DFT results

[r²SCAN+rVV10] C24H34N2O12 [P-1]: mean Bader basin volume V_Bader of C = 9.7 Å³, mean Bader basin volume V_Bader of H = 4.6 Å³, mean Bader basin volume V_Bader of O = 17.3 Å³, mean Bader basin volume V_Bader of N = 12.9 Å³
[r2SCAN] La3Ru3Zn [P2_1/m]: mean Bader basin volume V_Bader of La = 22.7 Å³, mean Bader basin volume V_Bader of Ru = 23.7 Å³, mean Bader basin volume V_Bader of Zn = 17.8 Å³
[r2SCAN] Na2YNpO6 [P2_1/c]: mean Bader basin volume V_Bader of Na = 8.5 Å³, mean Bader basin volume V_Bader of Y = 12.5 Å³, mean Bader basin volume V_Bader of Np = 13.1 Å³, mean Bader basin volume V_Bader of O = 15.6 Å³
[r2SCAN] CeHgV2O8 [I-4m2]: mean Bader basin volume V_Bader of Ce = 15.1 Å³, mean Bader basin volume V_Bader of Hg = 16.6 Å³, mean Bader basin volume V_Bader of V = 7.5 Å³, mean Bader basin volume V_Bader of O = 14.8 Å³
[r2SCAN] double perovskite Sr2DyRuO6: mean Bader basin volume V_Bader of Sr = 16.4 Å³, mean Bader basin volume V_Bader of Dy = 12.8 Å³, mean Bader basin volume V_Bader of Ru = 9.7 Å³, mean Bader basin volume V_Bader of O = 13.6 Å³
[r²SCAN+rVV10] K2MnS2 [Ibam]: mean Bader basin volume V_Bader of K = 22.0 Å³, mean Bader basin volume V_Bader of Mn = 12.8 Å³, mean Bader basin volume V_Bader of S = 36.9 Å³
[r2SCAN] CsSmP4O12 [P2_1/c]: mean Bader basin volume V_Bader of Cs = 35.2 Å³, mean Bader basin volume V_Bader of Sm = 14.8 Å³, mean Bader basin volume V_Bader of P = 2.9 Å³, mean Bader basin volume V_Bader of O = 15.7 Å³
[r2SCAN] NiPt2 [P-3m1]: mean Bader basin volume V_Bader of Ni = 10.3 Å³, mean Bader basin volume V_Bader of Pt = 16.1 Å³
[r²SCAN+U] MnTi2O5 [C2/c]: mean Bader basin volume V_Bader of Mn = 9.8 Å³, mean Bader basin volume V_Bader of Ti = 7.0 Å³, mean Bader basin volume V_Bader of O = 12.9 Å³
[r2SCAN] Sr3Si2 [P4/mbm]: mean Bader basin volume V_Bader of Sr = 23.8 Å³, mean Bader basin volume V_Bader of Si = 41.0 Å³
[r²SCAN+rVV10] C18H32N4O4 [P-1]: mean Bader basin volume V_Bader of C = 7.5 Å³, mean Bader basin volume V_Bader of H = 6.5 Å³, mean Bader basin volume V_Bader of O = 17.4 Å³, mean Bader basin volume V_Bader of N = 13.4 Å³
[r2SCAN] ZnRh3O6 [Cmmm]: mean Bader basin volume V_Bader of Zn = 9.9 Å³, mean Bader basin volume V_Bader of Rh = 12.3 Å³, mean Bader basin volume V_Bader of O = 10.4 Å³
[r2SCAN] Sr7Ca2Al3O12F3 [P1]: mean Bader basin volume V_Bader of Sr = 15.7 Å³, mean Bader basin volume V_Bader of Ca = 11.6 Å³, mean Bader basin volume V_Bader of Al = 3.5 Å³, mean Bader basin volume V_Bader of O = 15.6 Å³, mean Bader basin volume V_Bader of F = 12.6 Å³
[r²SCAN+rVV10] La4Bi2SbAs [P2/m]: mean Bader basin volume V_Bader of La = 24.5 Å³, mean Bader basin volume V_Bader of Bi = 46.2 Å³, mean Bader basin volume V_Bader of Sb = 44.1 Å³, mean Bader basin volume V_Bader of As = 38.9 Å³
[r2SCAN] TiW2 [I4/mmm]: mean Bader basin volume V_Bader of Ti = 10.0 Å³, mean Bader basin volume V_Bader of W = 18.9 Å³
[r2SCAN] PdCu6Sn [P-6m2]: mean Bader basin volume V_Bader of Pd = 16.4 Å³, mean Bader basin volume V_Bader of Cu = 11.9 Å³, mean Bader basin volume V_Bader of Sn = 17.0 Å³